tricalcium uranate (Ca$_3$UO$_6$) [R$\bar{3}$, No. 148] / HSE06, of the electrons alone, at long wavelengths / refractive index: 1.830 / birefringence: 0.027
Al$_2$GeS [I$\bar{4}$2d, No. 122] / DFT-r2SCAN / lattice thermal conductivity along a at 300 K by the Boltzmann equation in r2SCAN: 16.38 W/(m K) / lattice thermal conductivity along b at 300 K by the Boltzmann equation in r2SCAN: 16.38 W/(m K) / lattice thermal conductivity along c at 300 K by the Boltzmann equation in r2SCAN: 17.42 W/(m K) / free path beyond which half of the heat is carried at 300 K by the Boltzmann equation in r2SCAN: 145.8 nm / mean lattice thermal conductivity with one isotope of each element at 300 K by the Boltzmann equation in r2SCAN: 17.48 W/(m K) / share of the heat-carrying phonons' scattering that is by four-phonon collisions at 300 K by the Boltzmann equation in r2SCAN: 6.8 %
Ti$_5$H [Cmmm, No. 65] / DFT-r2SCAN / formation energy: -0.06 eV/atom
CdInPSe [Pmn21] / r²SCAN+rVV10 / density: 5.21 g/cm³ / energy above competing phases: 14 meV/atom / cohesive energy: 3.08 eV/atom
MgBeTe$_2$ [I$\bar{4}$2d, No. 122] / an optimally tuned hybrid with spin-orbit coupling / calculated band gap: 3.21 eV
Ti$_3$Zn$_2$Al$_2$ [I4/mmm, No. 139] / DFT-r2SCAN / density: 5.00 g/cm³ / energy above competing phases: 23 meV/atom / cohesive energy: 3.81 eV/atom / states at Fermi level: 0.42 per eV per atom
orthorhombic zinc silicon nitride / DFT-r2SCAN / electronic permittivity by r2SCAN: 4.78
Bi2FeGaO6 [R3] / r²SCAN+U / density: 8.58 g/cm³ / energy above competing phases: 36 meV/atom